formula; system; theory; remark; minimum bond length from adsorbed-species oxygen to surface rhodium [Å]; d(O–O) in the adsorbate [Å]
O2 on Rh(211) with 5.6 preadsorbed Cl atoms per nm²; 1.07 nm² cell; rev-vdW-DF2; an adsorbed state may be short-lived; 1.98; 1.40